First-principles data

* TiCoRbS3 (P21/m, #11): HSE06 hybrid DFT calculated least direct gap 1.00 eV
* Ba3Sb2O (Cmcm): r2SCAN+rVV10 calculated least direct gap 0.74 eV, calculated band gap with spin-orbit coupling 0.23 eV
* CrHgO4 (P21/c, #14): HSE06 hybrid DFT calculated least direct gap 3.00 eV, calculated band gap with spin-orbit coupling 2.94 eV, calculated least direct gap with spin-orbit coupling 2.94 eV
* Na3Cs2Cl5 (Immm, #71): HSE06 hybrid DFT calculated least direct gap 5.78 eV, calculated band gap with spin-orbit coupling 5.75 eV
* Sn3Ca2O8 (C2/m, #12): HSE06 hybrid DFT calculated least direct gap 4.60 eV, calculated band gap with spin-orbit coupling 4.33 eV, calculated least direct gap with spin-orbit coupling 4.61 eV
* Ba2CdUS5 (Cmc21): HSE06 hybrid DFT calculated least direct gap 2.18 eV
* Li2ZrGeS4 (P2/m): HSE06 hybrid DFT calculated least direct gap 0.70 eV, calculated band gap with spin-orbit coupling 0.48 eV, calculated least direct gap with spin-orbit coupling 0.70 eV
* Si5H8Cl4 (I-4, #82): r2SCAN+rVV10 calculated least direct gap 4.01 eV
* BiRb5O4F2 (Amm2, #38): HSE06 hybrid DFT calculated least direct gap 3.72 eV, calculated band gap with spin-orbit coupling 3.74 eV, calculated least direct gap with spin-orbit coupling 3.74 eV
* BaPb2C2O6F2 (R-3m, #166): HSE06 hybrid DFT calculated least direct gap 5.45 eV, calculated band gap with spin-orbit coupling 5.04 eV, calculated least direct gap with spin-orbit coupling 5.06 eV
* α-HfNBr: HSE06 hybrid DFT calculated least direct gap 3.23 eV, calculated band gap with spin-orbit coupling 3.25 eV, calculated least direct gap with spin-orbit coupling 3.25 eV
* UCu2Ba2Te5 (C2/m, #12): HSE06 hybrid DFT calculated least direct gap 1.17 eV